First-principles data

PBEsol on rescaled r²SCAN geometries run on cubic Cu (No. 225), brittle cleavage along a (100) sheet of Al solutes occupying Cu lattice sites, aluminum sheet concentration 3.92/nm², equivalent to 1 in every 4 primitive planar cells, neutral supercell, split at an interlayer distance of 1.79 Å (remark: the same calculation in r2SCAN missed its lab check) finished: change in relaxed work of separation per Al atom (bulk-to-surface segregation energy, negative if embrittling) = -0.12 eV, change in relaxed work of separation ΔW_sep/W_sep,0 relative to the pure crystal = -2.0 %